First-principles data

amorphous form of InGaZnO₄, Ga atom (bonded to 4 O; 3.30 Å from the defect) at an O vacancy (charge +2; the missing O was bonded to 2 In and 2 Zn; nearest metals Zn at 2.0 Å, In at 2.2 Å, In at 2.5 Å, Zn at 2.6 Å and Ga at 3.1 Å) by HSE06 on r²SCAN geometries (remark: such values missed their lab check; a learned potential made the glass; includes a lasting rearrangement of the glass) → NQCC C_Q for Ga-71 -14.8 MHz